Simulation summary

| Formula | Space group | Case | Method | Remark | Result |
|---|---|---|---|---|---|
| tetragonal W$_{2}$N of β-Mo$_{2}$N type, bare (001) surface | - | ordered monolayer of the amine C18H39N (R-NH2 → RNH2*, R = octadecyl), 5.46 molecules per nm², 1 per cell | rev-vdW-DF2 | not checked against measurements; the uncoated surface has a lower, rebuilt form | reaction energy per molecule (from the uncoated surface and the gas, negative if favourable) -2.66 eV; reaction energy per area (from the uncoated surface and the gas, negative if favourable) -14.5 eV/nm² |
| hydroxylated α-Al2O3(1-102), with 4.1 terminal OH and 4.1 bridging OH per nm² | - | C atom (bonded to 2 H, C and S) of intact adsorbed EtSH, coverage 0.82 per nm² | r2SCAN ΔSCF on r2SCAN+rVV10 geometries | its lab check passed, but had no case like this; at best metastable, as a reacted form is lower | core-level C 1s binding energy (from the vacuum level of the adsorbate-free surface, calibrated to one measured line) 290.41 eV |
| MgO | Fm-3m | Na on Mg's site next to interstitial H, charge 0, Cs symmetry, atom: the defect's H, with 1 O, 1 Na and 2 Mg as neighbours | DFT-r2SCAN | - | distance H···O (to the nearest acceptor that the O-H faces) 2.27 Å; distance O···O (to the nearest acceptor that the O-H faces) 3.04 Å; angle O-H···O (to the nearest acceptor that the O-H faces) 136 degrees |
| Ga-Zn-O in the amorphous phase (Ga:Zn at. ratio 5:1) | - | O atom (bonded to 3 Ga; 2.58 Å from the defect) at interstitial H (charge -1; as a hydroxyl; nearest metals Ga at 2.4 Å, Ga at 2.5 Å, Ga at 2.9 Å, Ga at 3.0 Å and Ga at 3.2 Å) | DFT-r2SCAN | not checked against measurements; a learned potential made the glass; metals trap two of the electrons; includes a lasting rearrangement of the glass; without the cell's charged background, about 0.2 eV higher per unit of positive charge; with the core hole its sign may differ | initial-state O 1s binding-energy shift (relative to its element's mean in the defect-free film) -0.16 eV; initial-state O 1s binding-energy shift (relative to the same atom without the defect) -0.15 eV |